monoclinic HfO2 (P21/c), substitutional Os impurity at the Hf site, net spin 0 μB at charge -2 and 1 μB at charge -3
functional: HISS
remark: a lower electronic state was found; one charge is never the lowest (negative U); one vibration describes it poorly; the carrier changes its orbital on the way; such barriers missed their lab check, and real ones can be far lower
classical electron trapping barrier from configuration-coordinate potential energy curves, defect charge -2 before capture: 1.61 eV

H interstitial defect in a low-density amorphous InGaZnO4 network (5.53 g cm⁻³), 168-atom sample no. 4, Fermi level at the conduction band minimum, against ½H2
functional: DFT-r2SCAN
remark: a learned potential made the glass; not checked against measurements; corrected for the glass's own relaxation
formation energy E^f[X^q] of the lowest-energy site, q = +1: -1.26 eV

bare RuAl(110), surface Al atom (bonded to 6 Ru and 3 Al, and to O of the adsorbate; 0.1 Å above the adsorbate-free surface's top heavy atom) beside reacted MoOCl4 (split into Cl3MoO (on Al and Ru) and Cl (on Al and Ru)), coverage 1.00 per nm²
functional: r²SCAN+rVV10
remark: other products may be lower
minimum Al–Ru bond length: 2.51 Å
d_max(Al–Ru): 2.77 Å
d_min(Al–Al): 2.95 Å
largest bond length d(Al–Al): 2.98 Å
Al–O(ads) bond length: 1.92 Å

amorphous InGaZnO_x (In/Ga/Zn molar ratio 1/1/2), O atom (neighbours Zn at 1.85 Å (which has 3 O), Zn at 2.01 Å (4 O), Zn at 2.02 Å (4 O), In at 2.24 Å (6 O)), defect-free, quenched sample 1, 1 eV broadening, energy scale calibrated to ZnO's measured peak
functional: LAK with a full core hole on r²SCAN geometries
remark: such values missed their lab check; a learned potential made the glass
E_onset (O K-edge, σ = 0.25 Mb): 531.73 eV
O K-edge XAS intensity-weighted average energy (IWAE, 528–548 eV): 538.58 eV
position of the 1st of 4 absorption peaks at the O K edge: 533.0 eV
E_peak (O K-edge XAS, 2nd of 4 peaks): 536.8 eV
energy of the 3rd of 4 absorption maxima at the oxygen K edge: 539.2 eV
photon energy of the 4th of 4 absorption maxima at the oxygen K edge: 546.4 eV